Computed values

| compound | space group | case | functional | remark | result |
|---|---|---|---|---|---|
| NbZnLaBaO6 | P1 | at 300 K | r²SCAN | - | κ_lat (a axis) 2.1 W/m-K; b-axis lattice thermal conductivity 1.9 W/m-K; LTC along the c-axis 2.0 W/m-K |
| PtSeS | P21/m | - | r2SCAN and r2SCAN+rVV10 | - | frequency of the highest polar LO mode 330 cm⁻¹ |
| PdP2 (palladium diphosphide) | C2/c | electrons in the conduction band | HSE06+SOC | - | thermopower at 600 K for a doping level of 1e+18 cm⁻³ -533 μV/K; thermopower at 600 K for a doping level of 1e+19 cm⁻³ -339 μV/K; thermopower at 600 K for a doping level of 1e+20 cm⁻³ -173 μV/K; thermopower at 600 K for a doping level of 1e+21 cm⁻³ -74 μV/K |
| NbFeCa2O6 | P2_1/c | at 600 K | r2SCAN+U | - | heat-carrier mean free path (median) 11 nm; median group speed of heat-conducting phonon modes 3.7 km/s; τ_median of heat-conducting phonons 2.4 ps |
| BeHg2Te3 | Cmc2_1 | - | HSE06+SOC | - | intrinsic electrical conductivity in the a direction divided by the relaxation time at 600 K 0.00026 ×10¹⁸ per Ω m s; intrinsic electrical conductivity in the a direction divided by the relaxation time at 900 K 0.010 ×10¹⁸ per Ω m s; relaxation-time-normalized electrical conductivity of the undoped crystal parallel to the b axis at 600 K 0.00025 ×10¹⁸ per Ω m s; relaxation-time-normalized electrical conductivity of the undoped crystal parallel to the b axis at 900 K 0.0099 ×10¹⁸ per Ω m s; undoped electrical conductivity over relaxation time along the c axis at 600 K 0.00022 ×10¹⁸ per Ω m s; undoped electrical conductivity over relaxation time along the c axis at 900 K 0.0083 ×10¹⁸ per Ω m s |
| CuCaSrF6 | P-31c | - | r²SCAN | has imaginary modes | most negative phonon frequency -97 cm⁻¹; maximum phonon frequency 524 cm⁻¹; highest longitudinal-optic mode frequency at the Brillouin zone centre 524 cm⁻¹ |
| NaAlPO4F | C2/c | at 600 K | r²SCAN | - | wavenumber below which vibrational modes carry 50% of the heat current 147 cm⁻¹; wavenumber below which vibrational modes carry 90% of the heat current 483 cm⁻¹ |
| MoInO4 | C2/c | at 600 K | r2SCAN+U | - | wavenumber below which vibrational modes carry 50% of the heat current 72 cm⁻¹; wavenumber below which vibrational modes carry 90% of the heat current 398 cm⁻¹ |